Computed values

| Compound | Space group | System | Method | Remark | Result |
|---|---|---|---|---|---|
| Si–O bond cleavage by aqueous F⁻ in the low-k organosilicate cluster model Si(CH₃)F₂-OSiH₃ | - | plus 3 explicit H2O, etchant conc. 1 M, proceeding associatively | ωB97M-V/SMD//B3LYP-D4 | this method missed its lab check; rough, as its top isn't a saddle | gas-phase electronic part of the Gibbs energy barrier at 25 °C -43.5 kJ/mol; continuum solvation part of the Gibbs energy barrier at 25 °C 55.6 kJ/mol; zero-point part of the Gibbs energy barrier at 25 °C 5.9 kJ/mol; thermal enthalpy part of the Gibbs energy barrier at 25 °C -2.5 kJ/mol; entropic (-TΔS) part of the Gibbs energy barrier at 25 °C 60.3 kJ/mol |
| elementary step RhCl(CO)₂* → Rh(CO)₂* + Cl* on B-covered Rh(211) with 10.3 preadsorbed B atoms per nm² | - | A = 1.07 nm² | rev-vdW-DF2 | this method missed its lab check on clean surfaces' barriers; it may split as it lands | activation barrier from the adsorbed reactant 0.32 eV |
| a-La₂Si₂O₇ | - | reaction Si-O + HCl → Si-Cl + H-O of one molecule with one Si-O bond, lowest obtained in a survey of bonds of the same type | rev-vdW-DF2 on r2SCAN+rVV10 geometries | the same calculation in r2SCAN+rVV10 missed its lab check on reaction energies; a learned potential made the glass; the search is unsure in glasses with a metal; includes a lasting rearrangement of the glass | reaction energy (from the free gas and the empty glass, negative if favourable) 0.07 eV |
| hydrogen-passivated Si(110) surface with one H per outermost Si atom | - | O atom (in HO4Ru; bonded to Ru, and to 2 Si of the surface) of reacted RuO4 (split into HO3Ru (with H from the slab, on Si) and O (on Si)), adsorbate coverage of 0.80 per nm² | HSE06 ΔSCF on r2SCAN+rVV10 geometries | its lab check passed, but had no case like this; other products may be lower | core-level O 1s binding energy (from the vacuum level of the adsorbate-free surface, calibrated to one measured line) 535.74 eV |
| α-cristobalite SiO2(101) with 4.9 single silanols per nm² | - | band of the bend of CH bonded to two C and Hf (mixed with the C-C stretch of CH bonded to two C and Hf; the 3rd highest in wavenumber of 7 such; 3 modes per cell) at the reacting site after the step O-H* + Hf(MeCp)2Me(OMe) → O-Hf(MeCp)Me(OMe)* + MeCpH, 1.6 nm² cell | DFT-PBEsol | such values missed their lab check in r2SCAN+rVV10; the product may have lower forms | harmonic wavenumber (intensity-weighted mean) 1041 cm-1 |
| a Si vacancy near the interface of HfSiO4 on Si(001) | - | 3.1 Å into the Si from interface 1, the upper (001) face of Si against HfSiO4 | TASK | one site in one model; one charge is only metastable; includes a wider rearrangement of the stack; the defect moves or rebonds away from this site; the same calculation in HSE06 missed its lab check | transition level above valence band of Si (0/-1) 1.23 eV |
| HfO₂ (polar orthorhombic Pca2₁) doped with Y on 12.5% of the cation sublattice and charge-balanced by vacancies on 3.12% of O sites | - | (001)-oriented film at -2% epitaxial strain, biaxial, one Hf₂₈Y₄O₆₂ special quasirandom structure, uniform switching through the Pbcm phase, oxygen ions passing through the cation planes | DFT (LDA) | not checked against measurements | switching barrier 192.5 meV per formula unit; energy of the reversed state relative to the start, with the dopants left in place 21.0 meV per formula unit; spontaneous polarization (half the charge switched along c) 73.9 μC/cm² |
| 2H-MoS2 | P63/mmc | C on S's site next to Se on S's site, 2H polytype, at the measured lattice, charge 0, atom: Mo with 1 C at 2.02 Å, 4 S at 2.40 to 2.41 Å and 1 Se at 2.55 Å, 2.0 Å from the defect | PBEsol ΔSCF on r2SCAN geometries | such values missed their lab check, which had only other elements | core-level Mo 3d binding-energy shift (relative to the perfect crystal) -0.22 eV |
| H₂F₃⁻-mediated cleavage of the Si–O bond of Si(OH)₂-O in cyclic Si(OH)₂O(SiH₂O)₂, a molecular model of strained SiO₂, in water | - | plus 3 explicit H2O, etchant conc. 1 M, proceeding associatively | LC-ωPBE-D3(BJ)/SMD//B3LYP-D4 | this method missed its lab check | Gibbs energy of the reactant complex relative to the separated reactants (25 °C) 14.6 kJ/mol; Gibbs energy of the first transition state relative to the separated reactants (Si-F forms and H transfer, 25 °C) 56.3 kJ/mol; Gibbs energy of the intermediate relative to the separated reactants (adduct, 25 °C) 31.9 kJ/mol; Gibbs energy of the second transition state relative to the separated reactants (Si-O breaks and H transfer, 25 °C) 46.0 kJ/mol; Gibbs energy of the product complex relative to the separated reactants (25 °C) 3.4 kJ/mol |
| layered hexagonal (held flat) GaN with Ca on 25% of the cation sites and Nb on 12.5% of the cation sites | - | stress-free, one quasi-random Ga30Ca12Nb6N48 cell | DFT (LDA) | not checked against measurements | energy relative to the wurtzite phase 182.4 meV per formula unit |
| inward migration of B at the Si-terminated h-MoSi₂(10-11) surface | - | 1.4 B atoms per nm², from the lowest-energy adsorption site to the lowest-energy subsurface site at depth ≤ 2.15 Å | rev-vdW-DF2 | not checked against measurements | overall barrier (without zero-point energy) 1.19 eV; zero-point correction to the barrier -0.04 eV; rate prefactor (300 °C) 8.9e+12 s⁻¹ |
| amorphous InGaZnO4 of low density (5.24 g/cm³) | - | O atom (neighbours Ga at 1.83 Å (which has 4 O), Ga at 1.83 Å (4 O), In at 2.28 Å (6 O)), defect-free, quenched sample 7, 1 eV broadening, energy scale calibrated to ZnO's measured peak | r2SCAN with half a core hole | such values missed their lab check; a learned potential made the glass | onset of the O K-edge absorption (where the cross-section reaches 0.25 Mb) 532.21 eV; centroid of the O K-edge absorption (over 528 to 548 eV) 539.22 eV; peak energy of the O K-edge absorption (1st of 3 peaks) 534.5 eV; peak energy of the O K-edge absorption (2nd of 3 peaks) 539.6 eV; peak energy of the O K-edge absorption (3rd of 3 peaks) 542.9 eV |
| a-Al₂SiO₅ | - | reaction Al-O + H2 → Al-H + H-O of one molecule with one Al-O bond, local geometry of one site picked for low-energy transition and final states: 1.7 Å bond from the attacked Al (4 O ligands) to the leaving O (bound to 2 Al, 126° apart) | PBE0-D3(BJ) on r2SCAN+rVV10 geometries | a learned potential made the glass | theoretical gap of the cell at Γ (before the molecule comes) 6.47 eV; theoretical gap of the cell at Γ (with the molecule beside it, before it reacts) 6.58 eV |
| zinc blende AlP | F-43m, no. 216 | Pdᵢ | hybrid DFT (HSE06) | a lower state may be missing; this method missed its lab check on levels | emission width at 300 K (electron capture at charge +1) 0.27 eV |
| rutile-type TiO₂ with 1 substitutional In on the Ti sublattice and 1 interstitial H per 16-formula-unit cell | - | minimum-energy configuration among those tried, relaxed to σ = 0, SG P1, ideal rutile axes a ≤ b, one domain, 0 K, constant strain | DFT (LDA) | the same calculation in r2SCAN+rVV10 missed its lab check; the rutile cell can't hold a distortion that may lower it; the cell is polar, so this may be a frozen ferroelectric's response; undoped rutile TiO2 comes out much too soft | lowest principal static permittivity 120; middle principal static permittivity 142; highest principal static permittivity 251 |
| T-phase (P42/nmc) HfO₂ (101) film with 6 layers of metal ions and vacuum on both sides | - | indexed on a 3.6 × 3.6 × 5.2 Å cell, with 2 H2O taken up on each face, doped with 2 Al for Hf and 1 O vacancy per 45 Å² cell, dopants in the outermost cation layer at the face with the lower vacuum level before doping | LDA on r2SCAN+rVV10 geometries | not checked against measurements; includes the doped film's leaving its phase; sensitive to the arrangement of H | change on doping in the vacuum-level step (face with the higher vacuum level before doping minus face with the lower vacuum level before doping) 1.69 eV |
| rutile GeO₂ | - | nearest-neighbor v_O–Si_Ge pair, charge +1, spin 1/2, about C2v symmetry, nucleus: O with 3 Ge at 1.88 to 1.90 Å, 1.88 Å from the atom with the most spin, mean of 2 alike | hybrid DFT (HSE06) | this charge is never the stable one | net p spin on the atom (in its PAW sphere) 0.018 electrons |
| the reactant complex of the gas-phase abstraction Al(C2H5)3 + O → Al(CH3CH)(C2H5)2 + OH | - | triplet | PW6B95-D3(BJ)//ωB97X-D3(BJ) | not checked against measurements | enthalpy at 298 K relative to the separated reactants -207.5 kJ/mol |
| amorphous In-Ga-Zn oxide (In:Ga:Zn = 2:1:1) | - | nearest metal to an H on metal at an O vacancy holding one H (charge -1; with two electrons trapped on metals) | LAK on r2SCAN geometries | such values missed their lab check; a learned potential made the glass; most sites may ionize in a larger cell; some sites include a lasting rearrangement of the glass; most sites are probably less stable than at charge +1 | size of the quadrupole coupling C_Q of ⁶⁷Zn (mean over 13 sites where that is Zn) 21.4 MHz; size of the quadrupole coupling C_Q of ⁶⁷Zn (lowest of 13 sites where that is Zn) 6.5 MHz; size of the quadrupole coupling C_Q of ⁶⁷Zn (highest of 13 sites where that is Zn) 34.0 MHz; scatter (1σ) of the size of the quadrupole coupling C_Q of ⁶⁷Zn (over 13 sites where that is Zn) 8.3 MHz; size of the quadrupole coupling C_Q of ⁶⁷Zn (mean over the 9 sites where it's bonded to 3 O and 1 H) 20.5 MHz; size of the quadrupole coupling C_Q of ⁶⁷Zn (mean over the 4 sites where it's bonded to 4 O and 1 H) 23.4 MHz |
| amorphous Ga2O3 | - | O atom (bonded to 3 Ga at 1.87 to 1.92 Å) (the lower in coupling of 2 such), defect-free, quenched sample 8 | LAK on r2SCAN geometries | such values missed their lab check; a learned potential made the glass | quadrupole coupling C_Q of ¹⁷O 3.75 MHz |
| bare Ta(110) surface | - | ordered monolayer of the carboxylic acid C13H23F3O2 (R-COOH → RCOO* + ½ H2, R = 12,12,12-trifluorododecyl), 3.72 molecules per square nanometre, with 2 in the computational cell | rev-vdW-DF2 | this kind of calculation missed its lab check; a carboxylate has bent over, and binds through its carbon too | monolayer thickness (from the uncoated surface's top atom to the molecules', not counting H) 13.3 Å |
| Ta_1 on Zr(0001) | - | - | DFT-PBEsol | - | distance to the nearest Zr atom (at the easiest hop's saddle) 2.51 Å; height above the clean surface's outermost atom (at the easiest hop's saddle) 1.76 Å; magnitude of its Hirshfeld spin moment (at the easiest hop's saddle) 0.92 μB |
| Ti | P63/mmc | free-standing 0.45 nm thick (10-11) film, 4 atomic layers, both faces Ti-terminated and cut 0.37 Å above the next layer | DFT (r2SCAN) | magnetic here, unlike the bulk, perhaps spuriously | largest atomic magnetic moment 0.94 μB; lowest atomic magnetic moment (negative if opposed to the largest) -0.93 μB; net sum of the atomic magnetic moments (per 4-atom cell) 0.01 μB |
| HfZrO₄ | Pc, no. 7 | nearest-neighbor La_Zr–F_O pair, polar orthorhombic phase, Hf and Zr in alternate (001) planes, charge 0, on the O site with 2 Zr at 2.04 to 2.16 Å and 1 Hf at 2.13 Å, atom: Hf with 6 O at 2.04 to 2.29 Å and 1 F at 2.11 Å, 2.1 Å from the defect | r2SCAN ΔSCF | such values missed their lab check, which had only other elements; the frozen core may make Hf's shifts 10 to 20% too large | core-level Hf 4f binding-energy shift (relative to the perfect crystal) 0.15 eV; initial-state part of the Hf 4f shift (relative to the perfect crystal) 0.12 eV; final-state (screening) part of the Hf 4f shift (relative to the perfect crystal) 0.03 eV |